Simulation summary

## one Fe atom on a free-standing 1H-MoSe2 sheet with an O impurity on one Se site of the upper surface, at the highest point of the minimum-energy path through the sheet
r2SCAN+rVV10 results
nearest-neighbour Fe–Se distance: 2.48 Å
deformation energy, E_def, of the 2D sheet: 3.21 eV